Simulation summary

hybrid DFT (HSE06) gives CdZn$_2$S$_3$ (Cmc2$_1$) a computed band gap of 3.0 eV.

GW (G0W0 from r²SCAN) predicts that Ca$_{16}$SnGe$_{15}$N$_{32}$ (I$\bar{4}$) (start: r²SCAN) has a computed band gap of 4.2 eV.